| Compound | Space group | System | Theory | Remark | Result | experiment |
|---|---|---|---|---|---|---|
| CaMnFeSi2 | I-4m2 | (100) surface, 5.8 Å film | PBEsol+DMFT | - | largest paramagnetic-state d-shell local moment at long times 3.214 μ_B; maximum instantaneous local moment of a d shell 3.409 μ_B | - |
| In2AlGa3N6 | Pm | - | GGA-PBEsol | - | directionally averaged hole effective mass (harmonic mean) 0.876 m0; ΔE_mix vs. Pmn21 InGa2N3 and Pmn21 InAl2N3 -2.787 meV atom⁻¹ | - |
| (010) InAl4As3Sb2 surface | Imm2 | slab thickness = 8.4 Å | GGA-PBEsol | - | ionization potential 4.92 eV | - |
| LaInO | P4/nmm | (100) surface, 4.0 Å film | r2SCAN meta-GGA | doubtful | vacuum work function 2.80 eV | - |
| CsLiMnTe2 | I-4m2 | Cr substituting for Mn, 1 in 5 | r2SCAN meta-GGA | not the ground state | cell length a 4.647 Å; c lattice constant 15.36 Å; average nearest-neighbor distance at the 4-coordinate dopant site 2.779 Å; change in cell volume per atom 0.156 % | - |
| URhSn | P-62m | neutral Sn vacancy, 27-atom cell, from the pure elements | PBEsol+D3(BJ)-ATM | doubtful: it includes the strain energy of another functional's geometry | E_f 3.03 eV | - |
| (100) SrPdAl3 surface | I4mm | slab thickness = 8.7 Å | r2SCAN+rVV10 | - | surface energy σ 1.21 J/m^2 | - |
| La3ZnO6 | Cmc21 | - | r2SCAN meta-GGA | - | N(E) within ~0.4 eV of EF 0.895 states/eV per atom | - |
| SrIrCuZn | R3m | (11-20) surface, 10.7 Å film | PET-MAD-S 1.6 (machine-learned potential) | - | surface energy σ 1.21 J/m^2 | - |
| Sr4Ca4La8In15Sn | R3m | - | r2SCAN meta-GGA | - | cell length a 11.17 Å; c lattice constant 27.46 Å | - |
| (10-10) MgSc3In2 surface | P-3m1 | slab thickness = 8.6 Å | GGA-PBEsol | - | N(E) within ~0.2 eV of EF 1.097 states/eV per atom | - |
| La6IrP2Se3 | P-1 | Cl_Se center (site 2 of 2), 1 in every 9 substituted | r2SCAN meta-GGA | - | substitutional energy 0.39 eV | - |
| (111) antifluorite K2Po surface | - | slab thickness = 19.1 Å | r2SCAN meta-GGA | - | E_vac − E_CBM 1.53 eV | - |
| Hf2TiN2 | C2/m | O_N center (next to 5 Hf and 1 Ti), 1 in every 12 substituted | rev-vdW-DF2 | - | N(E) within ~0.4 eV of EF 0.448 states/eV per atom | - |
| (10-10) CsSnBi surface | P63mc | slab thickness = 7.9 Å | PET-OMat-S (machine-learned potential) | - | surface energy σ 0.31 J/m^2 | - |
| (010) Pd4Cu3In2 surface | C2/m | slab thickness = 8.1 Å | OFR2 | - | N(E) within ~0.2 eV of EF 0.433 states/eV per atom | - |
| Th3P4-type La3Te4 | - | He_i^{×} center, Te-rich limit, 28-atom supercell | HSE06 hybrid DFT | doubtful: it includes the strain energy of another functional's geometry | E_f 1.23 eV | - |
| ZrSnSe4 | P2/m | - | r2SCAN+rVV10 | - | N(E) within ~0.2 eV of EF 0.171 states/eV per atom | - |
| Sn3O4 | P21/c | sheet, 2 layers | HSEsol | - | theoretical direct band gap 2.856 eV | - |
| MnSn2O2Cl2 | C2/m | 2D sheet, 1 ML | rVV10 | not the ground state | theoretical energy gap 1.03 eV | - |
| (001) In6GaSn2 surface | C2/m | slab thickness = 10.1 Å | DFT-LDA | - | surface energy σ 0.52 J/m^2 | - |
| Cs3AgF4 | Immm | - | GGA-PBEsol | - | cell volume per atom 23.6 Å^3/atom | - |
| CaScZn4 | F-43m | Zr_Sc center, 1 in every 4 substituted | DFT-LDA | - | N(E) within ~0.4 eV of EF 0.628 states/eV per atom | - |
| MgTa2O6 | P42/mnm | Sc_Ta center, 1 in every 8 substituted | r2SCAN+D3(BJ)-ATM | doubtful: the moment doesn't fit the electron count, so bands are partly filled on this k-mesh | total spin magnetic moment of the cell 0.895 μ_B; highest spin magnetic moment among all atomic sites 0.255 μ_B | - |
| (10-10) CsRb3Au4 surface | R-3m | slab thickness = 8.3 Å | r2SCAN meta-GGA | - | E_vac − E_CBM 2.19 eV | - |
| BaAg2VSe3S | P1 | - | GGA-PBEsol | - | magnetization M 0.13 Bohr magnetons per atom | - |
| Mg3Si2 | P43212 | - | MS-PBEl | - | theoretical energy gap 0.00 eV | - |
| Pb3O4 | Pbam | Sn_Pb center (site 1 of 2), 1 in every 12 substituted | r2SCAN meta-GGA | - | theoretical largest gap near EF 1.300 eV; theoretical highest occupied to lowest unoccupied eigenvalue gap 1.300 eV | undoped Pb3O4 (red lead, P42/mbc): band gap = 2.14 eV |
| AgTeCl3F3 | Fmm2 | - | r2SCAN-L | - | N(E) within ~0.4 eV of EF 0.176 states/eV per atom | - |
| (10-10) Mg3La3PdIn2 surface | P-62m | slab thickness = 13.2 Å | BEEF-vdW | - | N(E) within ~0.2 eV of EF 1.213 states/eV per atom | - |
| (11-20) SrPtTeO6 surface | P312 | slab thickness = 7.9 Å | TM | - | ionization potential 5.70 eV | - |
| BaMg5Ni2 | C2/m | - | r2SCAN meta-GGA | - | N(E) within ~0.4 eV of EF 0.583 states/eV per atom | - |